Computed values

[PBEsol+D3(BJ)] Ga2PAs (C2/m) (remark: doubtful: it includes the strain energy of another functional's geometry): E_form = -0.18 eV/atom
[r2SCAN meta-GGA] Ba4Cd2Bi3As (Cm): E_form = -1.00 eV/atom
[GGA-PBEsol] KNaLi2Be4SbP3 (Cm): E_form = -0.39 eV/atom
[r2SCAN meta-GGA] KRb2CuO2 (I4/mmm): E_form = -1.10 eV/atom